First-principles data

According to hybrid DFT (HSE06), Ti in an interstitial position in luzonite-type Ga0.75Al0.25As (atomically ordered alloy) (remark: a lower state may be missing; less sure for a partly filled d or f shell; this method missed its lab check) has a (1+/2+) level relative to the valence band maximum of 0.63 eV and a (1+/2+) level's depth below the conduction band minimum of 1.05 eV.
At the transition-state theory on rev-vdW-DF2//r2SCAN+rVV10 level, the etch step Cl2(g) → Cl (held as an anion, near the surface but with no covalent bond to it) + Cl (on its neighbour Si), with the surface's Si-Si parted (the first reaction of Cl2 near the Si-Si back bond of (*Si)2(*SiH)SiCl) on Si(100)-(2×1):H with one H on each dimer atom (surface area of 1.18 nm² per cell) (remark: r2SCAN+rVV10 missed its lab check on barriers; a lower path may exist; a structure isn't fully relaxed; another bond may react more easily) shows a log10(rate/s⁻¹) per free site, from the gas at 1 Torr and 25 °C of -0.7, a log10(rate/s⁻¹) per free site, from the gas at 1 Torr and 250 °C of 0.7, a log10(rate/s⁻¹) per free site, from the gas at 1 Torr and 600 °C of 1.7, a log10 of the rate coefficient in s⁻¹ for crossing the activation barrier from the adsorbed state, 25 °C of 4.8, a log10 of the rate coefficient in s⁻¹ for crossing the activation barrier from the adsorbed state, 250 °C of 7.9 and a log10 of the rate coefficient in s⁻¹ for crossing the activation barrier from the adsorbed state, 600 °C of 9.6.
According to PBEsol on r2SCAN geometries, interstitial La in amorphous HfSiO4 (lowest-energy site per supercell, averaged over supercells) (remark: not checked against measurements; a learned potential made the glass; charge or spin leaves the guest in some cells; a charge between them is left out, as it didn't stay on the guest) has a (1+/3+) level relative to the valence band maximum of 2.96 eV.
At the LAK on r2SCAN geometries level, an O atom (bonded to 4 Ga; 2.93 Å from the defect) at interstitial H (charge -1; as H on metal; nearest metals Ga at 1.5 Å, In at 2.2 Å, Ga at 2.7 Å, Ga at 3.1 Å and Ga at 3.2 Å) in a-InGaO (In:Ga = 1:5) (remark: such values missed their lab check; a learned potential made the glass; usually not the lowest form at this charge) shows a ¹⁷O QCC (C_Q) of -2.22 MHz.
At the PW6B95-D3(BJ)//ωB97X-D3(BJ) level, the product complex of the gas-phase protolysis Ni(CH2CHCH2)Cp + (CH3)3CNH2 → Ni((CH3)3CNH)Cp + CH3CHCH2 (spin singlet) (remark: not checked against measurements) shows a H_rel (298 K, separated reactants as zero) of 34.5 kJ/mol.
At the RPBE on rescaled rev-vdW-DF2 geometries level, one Ga atom filling a single Si vacancy 0.4 Å beneath the Sc-terminated (010) facet of ScSi (setting with b > a > c) (remark: the same calculation in rev-vdW-DF2 missed its lab check on pure metals; run without spin, though it may be magnetic) shows a substitutional incorporation energy (Ga source: gaseous GaH3 minus 3/2 H2, Si sink: crystalline Si) of -1.03 eV and a segregation energy relative to the equivalent site 5.4 Å below the surface (negative if this site is favored) of -0.26 eV.
According to HSE06 on r2SCAN geometries, a Zn atom (bonded to 4 O at 1.91 to 2.03 Å) in a-GaZnO (Ga:Zn = 1:2) (pristine structure from quench run 7) (remark: such values missed their lab check; a learned potential made the glass; the sign means little, as η is near 1) has a ⁶⁷Zn quadrupolar coupling constant C_Q of 21.1 MHz.
At the r2SCAN ΔSCF on r2SCAN+rVV10 geometries level, an F atom (in F4H3N2W; bonded to W; accepting an H bond from O; one of 3 alike) of the adsorbed product of the step O-WF5* + N2H4 → O-WF4(NHNH2)* + HF (earlier: WF6 binds at O-H and loses F as HF) on hydroxylated α-cristobalite SiO2(101) (single silanols, 4.9 OH/nm²) (coverage 0.61 × 10¹⁴ cm⁻²) (remark: not checked against measurements; the product may have lower forms) shows a F 1s binding energy shift relative to F bonded to W in gas-phase WF6 of -2.49 eV, an initial-state contribution to the fluorine 1s chemical shift from fluorine bonded to tungsten in WF6 vapour of -1.71 eV and a final-state component ΔE_final of the F 1s shift from F bonded to W in WF6 gas of -0.78 eV.